Calculated properties

Calculations on V_O + N near the interface of a-Al2O3 on a-InGaZnO4 (2.5 angstroms inside the InGaZnO4 (amorphous) from interface 2) with DFT-r2SCAN (remark: one site in one model; a nearby site is lower; a lower state of another sort isn't counted; a lower structure may be missing; includes a wider rearrangement of the stack; not checked against measurements) yield a nitrogen binding energy (positive when bound, relative to the free atom) for a charge-conserving reaction at q = +2 of 3.99 eV and a nitrogen binding energy (positive when bound, relative to the free atom) for a midgap Fermi level in amorphous InGaZnO4 of 3.99 eV.